Relaxed structures from a DFT study of an N vacancy near the interface of pseudomorphic Al0.5Ga0.5N on GaN(0001)

They can include metastable forms and reference structures, such as a clean host or a free molecule. Learned potentials proposed many of the starting structures, and made any amorphous part.

A periodic cell (Al80Ga240N319, net moment 1 μB), relaxed in HSE06:
639
Lattice="12.7344 11.0283 0 -12.7344 11.0283 0 0 0 25.6158" pbc="T T T"
N -0.004 1.832 0.721
N -4.785 4.592 0.679
N -1.598 4.593 0.718
N 1.581 4.577 0.663
N 4.769 4.602 0.732
N 3.17 7.345 0.72
N 6.351 7.346 0.69
N -6.376 7.351 0.68
N -3.193 7.354 0.721
N -0.023 7.354 0.663
N -11.144 10.108 0.725
N -7.965 10.108 0.681
N -4.779 10.113 0.727
N -1.599 10.108 0.681
N 1.594 10.102 0.732
N 4.762 10.098 0.69
N 7.956 10.106 0.726
N 11.136 10.103 0.68
N -9.556 12.863 0.68
N -6.371 12.872 0.73
N -3.19 12.865 0.684
N 0.001 12.862 0.731
N 3.176 12.86 0.685
N 6.363 12.862 0.727
N 9.543 12.861 0.679
N -4.784 15.621 0.686
N -1.593 15.621 0.729
N 1.586 15.619 0.684
N 4.772 15.622 0.727
N -3.188 18.377 0.728
N -0.006 18.376 0.682
N 3.181 18.38 0.726
Ga -3.196 3.67 1.33
Ga -0.005 3.672 1.337
Ga 3.173 3.672 1.331
Ga -4.789 6.428 1.332
Ga -1.6 6.433 1.338
Ga 1.561 6.417 1.291
Ga -9.549 9.192 1.348
Ga -6.376 9.187 1.334
Ga -3.184 9.193 1.346
Ga -0.011 9.185 1.331
Ga 6.358 9.185 1.337
Ga 9.552 9.189 1.348
Ga -11.142 11.949 1.346
Ga -7.968 11.945 1.335
Ga -1.601 11.943 1.336
Ga 4.764 11.938 1.337
Ga 7.959 11.947 1.347
Ga 11.132 11.94 1.332
Ga -3.194 14.701 1.337
Ga 3.174 14.697 1.336
Ga 6.366 14.703 1.347
Ga -4.789 17.457 1.337
Ga -1.591 17.461 1.35
Ga 1.583 17.456 1.335
Ga 4.775 17.462 1.348
Ga -0.008 20.213 1.334
Ga 4.76 6.44 1.361
Ga 3.181 9.174 1.361
Ga 1.595 11.94 1.356
Ga -4.776 11.953 1.35
Ga -6.372 14.712 1.356
Ga 0.002 14.702 1.351
N 1.521 6.394 3.231
N -3.195 3.671 3.291
N -0.017 3.662 3.292
N 3.178 3.677 3.293
N -4.788 6.43 3.293
N -1.615 6.429 3.292
N 4.738 6.453 3.333
N 3.181 9.148 3.334
N -9.55 9.191 3.304
N -6.372 9.191 3.296
N -3.187 9.194 3.303
N -0.004 9.188 3.293
N 6.365 9.188 3.295
N 9.551 9.187 3.304
N -11.143 11.948 3.302
N -7.964 11.949 3.296
N -1.597 11.946 3.297
N 1.595 11.928 3.315
N 4.768 11.933 3.297
N 7.957 11.945 3.303
N 11.134 11.939 3.293
N -4.781 11.956 3.307
N -6.382 14.72 3.315
N -3.192 14.705 3.299
N 0.001 14.697 3.308
N 3.178 14.696 3.298
N 6.363 14.7 3.303
N -4.79 17.462 3.298
N -1.594 17.459 3.306
N 1.587 17.456 3.296
N 4.772 17.46 3.304
N -0.003 20.215 3.295
Ga -0.008 1.83 3.928
Ga -4.781 4.594 3.932
Ga -1.603 4.591 3.922
Ga 1.573 4.577 3.912
Ga -0.027 7.348 3.912
Ga -6.373 7.353 3.934
Ga -3.198 7.352 3.928
Ga 6.355 7.357 3.939
Ga -11.144 10.109 3.93
Ga -7.96 10.113 3.935
Ga -4.781 10.114 3.931
Ga -1.592 10.109 3.934
Ga 4.774 10.095 3.939
Ga 7.958 10.107 3.933
Ga 11.142 10.106 3.934
Ga -9.553 12.87 3.933
Ga -6.376 12.877 3.935
Ga -3.185 12.868 3.936
Ga 0.002 12.854 3.935
Ga 3.184 12.858 3.938
Ga 6.362 12.859 3.932
Ga 9.548 12.864 3.932
Ga -4.781 15.627 3.939
Ga -1.594 15.618 3.933
Ga 1.591 15.619 3.936
Ga 4.77 15.62 3.932
Ga -3.19 18.377 3.933
Ga -0.001 18.379 3.935
Ga 3.179 18.379 3.931
Ga 4.757 4.615 3.951
Ga 3.081 7.293 3.961
Ga 1.598 10.084 3.952
N -0.001 1.839 5.888
N -4.776 4.599 5.89
N -1.597 4.596 5.882
N 1.585 4.584 5.87
N 4.75 4.688 5.913
N -6.369 7.357 5.892
N -3.188 7.357 5.888
N -0.015 7.355 5.87
N 6.396 7.371 5.891
N 1.658 10.041 5.913
N -11.138 10.116 5.89
N -7.957 10.118 5.893
N -4.775 10.12 5.891
N -1.577 10.107 5.892
N 4.806 10.123 5.891
N 7.976 10.117 5.892
N 11.15 10.11 5.892
N 0.019 12.842 5.896
N -9.546 12.884 5.892
N -6.376 12.896 5.895
N -3.179 12.867 5.894
N 3.188 12.861 5.896
N 6.373 12.871 5.891
N 9.555 12.87 5.891
N -4.775 15.629 5.896
N -1.586 15.615 5.893
N 1.594 15.62 5.894
N 4.774 15.623 5.891
N -3.174 18.38 5.892
N 0.005 18.381 5.893
N 3.184 18.383 5.891
Ga 1.63 6.458 6.396
Ga -3.185 3.679 6.522
Ga -0.007 3.679 6.519
Ga 3.186 3.7 6.522
Ga -4.777 6.437 6.524
Ga -1.597 6.431 6.519
Ga -9.548 9.194 6.524
Ga -6.365 9.196 6.524
Ga -3.18 9.196 6.521
Ga 0.019 9.183 6.522
Ga 6.39 9.202 6.531
Ga 9.56 9.19 6.526
Ga -1.586 11.944 6.526
Ga 1.616 11.91 6.53
Ga 11.145 11.948 6.524
Ga -11.139 11.956 6.522
Ga -7.959 11.959 6.526
Ga -4.781 11.962 6.524
Ga 4.783 11.953 6.53
Ga 7.965 11.952 6.526
Ga -6.386 14.745 6.53
Ga -3.183 14.705 6.527
Ga 0.007 14.69 6.525
Ga 3.184 14.7 6.527
Ga 6.368 14.708 6.525
Ga -4.765 17.464 6.53
Ga -1.584 17.457 6.525
Ga 1.595 17.46 6.525
Ga 4.775 17.462 6.525
Ga 0.006 20.221 6.524
Ga 4.753 6.572 6.571
Ga 3.291 9.102 6.571
N 1.625 6.454 8.401
N -3.18 3.681 8.48
N 0.005 3.685 8.477
N 3.19 3.682 8.478
N -4.771 6.437 8.481
N -1.584 6.437 8.477
N 4.791 6.437 8.527
N -9.548 9.193 8.484
N -6.365 9.194 8.482
N -3.181 9.194 8.482
N 0.006 9.195 8.478
N 3.193 9.203 8.528
N 6.379 9.197 8.49
N 9.559 9.193 8.487
N -1.589 11.948 8.483
N 1.597 11.946 8.487
N -11.139 11.952 8.482
N -7.957 11.952 8.483
N -4.775 11.952 8.484
N 4.783 11.951 8.487
N 7.965 11.952 8.486
N 11.148 11.952 8.482
N -6.366 14.711 8.487
N -3.181 14.707 8.485
N 0.003 14.702 8.485
N 3.187 14.704 8.485
N 6.37 14.708 8.485
N -4.767 17.466 8.488
N -1.586 17.461 8.486
N 1.596 17.462 8.483
N 4.778 17.463 8.485
N 0.006 20.221 8.482
Ga 0.005 1.845 9.115
Ga -4.771 4.6 9.115
Ga -1.589 4.599 9.114
Ga 1.602 4.617 9.084
Ga 4.778 4.596 9.125
Ga -6.363 7.356 9.115
Ga -3.178 7.355 9.114
Ga 0.022 7.352 9.084
Ga 3.192 7.358 9.127
Ga 6.384 7.363 9.132
Ga -11.14 10.113 9.117
Ga -7.955 10.114 9.115
Ga -4.774 10.112 9.116
Ga -1.587 10.11 9.113
Ga 1.593 10.112 9.125
Ga 4.793 10.119 9.132
Ga 7.969 10.115 9.123
Ga 11.151 10.114 9.116
Ga -9.548 12.874 9.113
Ga -6.366 12.871 9.117
Ga -3.18 12.869 9.116
Ga 0.003 12.865 9.117
Ga 3.189 12.867 9.119
Ga 6.372 12.871 9.121
Ga 9.557 12.872 9.116
Ga -4.771 15.628 9.119
Ga -1.589 15.623 9.118
Ga 1.596 15.624 9.116
Ga 4.777 15.625 9.119
Ga -3.176 18.382 9.121
Ga 0.006 18.383 9.116
Ga 3.186 18.382 9.118
N 0.002 1.842 11.075
N -4.77 4.599 11.072
N -1.592 4.597 11.073
N 1.597 4.608 11.051
N 4.776 4.594 11.085
N -6.362 7.356 11.072
N -3.182 7.353 11.075
N 0.012 7.352 11.051
N 3.182 7.352 11.086
N 6.377 7.359 11.086
N -11.142 10.111 11.078
N -7.955 10.114 11.072
N -4.775 10.11 11.076
N -1.586 10.111 11.071
N 1.59 10.111 11.085
N 4.786 10.115 11.086
N 7.963 10.112 11.083
N 11.15 10.114 11.074
N -9.547 12.872 11.071
N -6.367 12.868 11.078
N -3.179 12.869 11.073
N 0.001 12.866 11.079
N 3.189 12.869 11.076
N 6.369 12.869 11.081
N 9.557 12.872 11.073
N -4.77 15.627 11.076
N -1.591 15.623 11.079
N 1.596 15.626 11.074
N 4.775 15.624 11.079
N -3.181 18.382 11.082
N 0.006 18.384 11.074
N 3.184 18.381 11.079
Ga -3.182 3.679 11.715
Ga 0.008 3.684 11.695
Ga 3.18 3.681 11.71
Ga -4.774 6.435 11.714
Ga -1.582 6.439 11.695
Ga 1.592 6.434 11.716
Ga 4.781 6.436 11.707
Ga -9.546 9.194 11.704
Ga -6.367 9.192 11.715
Ga -3.179 9.193 11.703
Ga 0.001 9.186 11.71
Ga 3.189 9.195 11.707
Ga 6.373 9.194 11.726
Ga 9.558 9.194 11.708
Ga -1.591 11.946 11.715
Ga -11.138 11.952 11.703
Ga -7.96 11.95 11.714
Ga -4.772 11.95 11.704
Ga 1.596 11.95 11.709
Ga 4.777 11.951 11.722
Ga 7.966 11.953 11.707
Ga 11.145 11.951 11.715
Ga -6.363 14.707 11.708
Ga -3.183 14.704 11.717
Ga 0.004 14.706 11.706
Ga 3.184 14.705 11.717
Ga 6.372 14.709 11.706
Ga -4.771 17.462 11.722
Ga -1.586 17.464 11.707
Ga 1.593 17.462 11.716
Ga 4.78 17.465 11.705
Ga 0.002 20.22 11.716
N -3.211 3.662 13.682
N 0.034 3.697 13.652
N 3.152 3.662 13.68
N -4.803 6.418 13.682
N 1.562 6.417 13.683
N -1.557 6.454 13.652
N 4.809 6.453 13.662
N -9.519 9.21 13.659
N -6.396 9.175 13.683
N -3.152 9.21 13.658
N -0.029 9.172 13.68
N 3.217 9.21 13.662
N 6.341 9.176 13.691
N 9.585 9.21 13.662
N -7.988 11.932 13.682
N -1.62 11.931 13.683
N 4.747 11.933 13.688
N 11.115 11.933 13.683
N -11.11 11.967 13.658
N -4.743 11.966 13.659
N 1.624 11.967 13.663
N 7.992 11.968 13.662
N -6.334 14.724 13.663
N -3.212 14.688 13.685
N 0.032 14.723 13.661
N 3.155 14.689 13.685
N 6.4 14.725 13.661
N -4.802 17.445 13.688
N 1.564 17.445 13.684
N -1.559 17.48 13.661
N 4.808 17.481 13.66
N -0.028 20.203 13.684
Ga 0.005 1.843 14.275
Al -4.774 4.597 14.264
Ga -1.586 4.6 14.273
Al 1.592 4.596 14.264
Ga 4.778 4.598 14.277
Al -6.367 7.354 14.264
Ga -3.178 7.355 14.274
Al 0 7.353 14.264
Ga 3.188 7.355 14.278
Al 6.369 7.353 14.268
Ga -11.138 10.113 14.277
Al -7.959 10.111 14.264
Ga -4.771 10.112 14.277
Al -1.591 10.109 14.263
Ga 1.595 10.111 14.277
Al 4.776 10.111 14.268
Ga 7.965 10.114 14.282
Al 11.144 10.111 14.265
Al -9.551 12.868 14.262
Ga -6.363 12.869 14.278
Al -3.183 12.866 14.265
Ga 0.003 12.869 14.279
Al 3.184 12.868 14.268
Ga 6.372 12.871 14.28
Al 9.552 12.868 14.265
Al -4.774 15.623 14.267
Ga -1.588 15.626 14.28
Al 1.592 15.624 14.266
Ga 4.779 15.627 14.279
Ga -3.178 18.384 14.281
Al 0.001 18.381 14.266
Ga 3.188 18.384 14.278
N 0.029 1.857 16.234
N -4.807 4.578 16.161
N -1.562 4.613 16.233
N 1.56 4.577 16.16
N 4.804 4.612 16.236
N -6.399 7.335 16.161
N -0.032 7.334 16.16
N 6.336 7.334 16.164
N -3.154 7.37 16.234
N 3.212 7.37 16.237
N -11.113 10.127 16.236
N -7.991 10.092 16.161
N -4.746 10.127 16.236
N -1.624 10.091 16.16
N 1.62 10.127 16.236
N 4.743 10.092 16.164
N 7.989 10.127 16.239
N 11.111 10.092 16.162
N -9.583 12.849 16.16
N -3.216 12.848 16.162
N 3.151 12.849 16.164
N 9.519 12.849 16.161
N -6.338 12.884 16.237
N 0.029 12.884 16.238
N 6.397 12.884 16.238
N -4.807 15.605 16.163
N -1.563 15.641 16.238
N 1.56 15.606 16.163
N 4.804 15.641 16.237
N -3.154 18.398 16.239
N -0.032 18.363 16.162
N 3.213 18.398 16.237
Ga -3.192 3.672 16.803
Al 0.005 3.68 16.799
Ga 3.175 3.672 16.804
Ga -4.784 6.429 16.803
Al -1.586 6.437 16.799
Ga 1.583 6.429 16.804
Al 4.781 6.437 16.801
Al -9.545 9.194 16.8
Ga -6.376 9.186 16.804
Al -3.178 9.194 16.799
Ga -0.009 9.186 16.804
Al 3.189 9.194 16.801
Ga 6.359 9.186 16.806
Al 9.557 9.194 16.802
Ga -7.968 11.943 16.804
Ga -1.601 11.943 16.805
Ga 4.767 11.943 16.807
Ga 11.134 11.943 16.804
Al -11.137 11.952 16.799
Al -4.77 11.951 16.801
Al 1.597 11.951 16.801
Al 7.965 11.952 16.802
Al -6.362 14.708 16.801
Ga -3.192 14.699 16.806
Al 0.005 14.708 16.802
Ga 3.175 14.7 16.806
Al 6.373 14.709 16.801
Ga -4.784 17.457 16.807
Al -1.586 17.465 16.802
Ga 1.583 17.457 16.806
Al 4.781 17.466 16.8
Ga -0.008 20.214 16.805
N 0.033 3.696 18.693
N -1.559 6.453 18.693
N 4.808 6.453 18.696
N -9.518 9.21 18.695
N -3.151 9.211 18.694
N 3.216 9.21 18.696
N 9.584 9.21 18.697
N -11.109 11.967 18.694
N -4.742 11.968 18.696
N 1.625 11.967 18.696
N 7.992 11.967 18.697
N -6.334 14.724 18.696
N 0.033 14.724 18.697
N 6.4 14.724 18.696
N -1.559 17.481 18.697
N 4.808 17.481 18.695
N -3.217 3.658 18.762
N 3.151 3.658 18.764
N -4.808 6.415 18.763
N 1.559 6.415 18.764
N -6.4 9.172 18.764
N -0.033 9.172 18.764
N 6.335 9.172 18.766
N -7.991 11.929 18.764
N -1.625 11.93 18.765
N 4.743 11.929 18.766
N 11.11 11.929 18.763
N -3.216 14.686 18.766
N 3.151 14.686 18.766
N -4.808 17.443 18.766
N 1.559 17.443 18.765
N -0.032 20.2 18.765
Ga 0.007 1.842 19.332
Al -4.783 4.592 19.332
Ga -1.585 4.6 19.331
Al 1.585 4.592 19.331
Ga 4.783 4.6 19.333
Al -6.374 7.349 19.332
Al -0.008 7.349 19.331
Al 6.36 7.349 19.334
Ga -3.177 7.358 19.332
Ga 3.191 7.357 19.333
Ga -11.135 10.114 19.333
Al -7.966 10.106 19.333
Ga -4.768 10.115 19.333
Al -1.599 10.107 19.332
Ga 1.599 10.114 19.333
Al 4.769 10.106 19.334
Ga 7.966 10.114 19.335
Al 11.136 10.106 19.333
Al -9.557 12.863 19.332
Ga -6.36 12.871 19.334
Al -3.19 12.863 19.334
Ga 0.007 12.871 19.335
Al 3.177 12.863 19.335
Ga 6.374 12.871 19.335
Al 9.544 12.863 19.332
Al -4.782 15.62 19.335
Ga -1.585 15.628 19.336
Al 1.585 15.62 19.335
Ga 4.782 15.628 19.334
Ga -3.176 18.385 19.336
Al -0.007 18.377 19.334
Ga 3.191 18.385 19.334
N -4.814 4.574 21.225
N 1.554 4.573 21.224
N -6.405 7.332 21.225
N -0.039 7.332 21.224
N 6.33 7.331 21.227
N -7.996 10.089 21.226
N -1.63 10.09 21.225
N 4.738 10.088 21.227
N 11.105 10.087 21.226
N -9.588 12.845 21.224
N -3.221 12.846 21.227
N 3.146 12.845 21.228
N 9.513 12.845 21.225
N -4.813 15.603 21.228
N 1.554 15.602 21.228
N -0.037 18.359 21.227
N 0.028 1.853 21.293
N -1.565 4.612 21.291
N 4.804 4.612 21.294
N -3.158 7.37 21.293
N 3.211 7.369 21.295
N -11.114 10.126 21.295
N -4.748 10.127 21.295
N 1.62 10.127 21.295
N 7.986 10.125 21.297
N -6.339 12.884 21.296
N 0.028 12.883 21.297
N 6.394 12.882 21.297
N -1.564 15.64 21.298
N 4.803 15.64 21.296
N -3.156 18.396 21.297
N 3.211 18.397 21.296
Ga -3.197 3.669 21.861
Al 0.001 3.677 21.859
Ga 3.173 3.669 21.86
Ga -4.789 6.427 21.862
Al -1.592 6.435 21.86
Ga 1.578 6.426 21.86
Al 4.778 6.435 21.864
Al -9.548 9.193 21.865
Ga -6.38 9.184 21.863
Al -3.182 9.194 21.864
Ga -0.013 9.186 21.861
Al 3.186 9.193 21.865
Ga 6.354 9.183 21.867
Al 9.553 9.192 21.866
Al -11.139 11.949 21.863
Ga -7.971 11.941 21.864
Ga -1.604 11.942 21.865
Al 1.595 11.949 21.867
Ga 4.762 11.939 21.866
Al 7.961 11.949 21.865
Ga 11.13 11.94 21.862
Al -4.773 11.951 21.866
Al -6.365 14.707 21.867
Ga -3.196 14.698 21.866
Al 0.003 14.706 21.867
Ga 3.171 14.697 21.865
Al 6.369 14.706 21.865
Ga -4.789 17.455 21.867
Al -1.589 17.463 21.867
Ga 1.579 17.455 21.865
Al 4.778 17.464 21.865
Ga -0.012 20.212 21.864
N -3.223 3.654 23.82
N 0.028 3.692 23.753
N 3.149 3.654 23.819
N -4.815 6.412 23.82
N 1.551 6.411 23.819
N -1.566 6.451 23.753
N 4.806 6.452 23.76
N -9.518 9.209 23.76
N -6.404 9.17 23.822
N -3.153 9.211 23.759
N -0.038 9.173 23.819
N 3.214 9.208 23.76
N 6.328 9.168 23.827
N 9.582 9.208 23.761
N -7.995 11.927 23.823
N -1.629 11.928 23.824
N 4.737 11.923 23.826
N 11.104 11.924 23.82
N -11.11 11.966 23.759
N -4.744 11.969 23.762
N 1.624 11.964 23.763
N 7.989 11.965 23.76
N -6.337 14.725 23.763
N -3.222 14.685 23.825
N 0.032 14.722 23.763
N 3.146 14.682 23.825
N 6.397 14.722 23.76
N -4.815 17.441 23.827
N 1.555 17.44 23.824
N -1.56 17.48 23.762
N 4.806 17.48 23.761
N -0.037 20.197 23.823
Ga 0.001 1.837 24.385
Al -4.784 4.591 24.396
Ga -1.592 4.596 24.382
Al 1.582 4.585 24.385
Ga 4.776 4.599 24.392
Al -6.376 7.349 24.397
Al 6.356 7.347 24.404
Ga -3.185 7.355 24.385
Al -0.015 7.351 24.385
Ga 3.183 7.353 24.384
Ga -11.14 10.111 24.389
Al -7.966 10.107 24.398
Ga -4.774 10.113 24.39
Al -1.6 10.107 24.397
Ga 1.595 10.109 24.392
Al 4.765 10.103 24.403
Ga 7.96 10.11 24.39
Al 11.135 10.104 24.397
Al -9.557 12.863 24.396
Ga -6.366 12.871 24.392
Al -3.191 12.864 24.4
Ga 0.003 12.867 24.393
Al 3.176 12.861 24.401
Ga 6.368 12.866 24.39
Al 9.543 12.861 24.396
Al -4.784 15.62 24.402
Ga -1.59 15.624 24.392
Al 1.585 15.619 24.4
Ga 4.777 15.624 24.39
Ga -3.183 18.381 24.391
Al -0.007 18.376 24.399
Ga 3.185 18.382 24.39
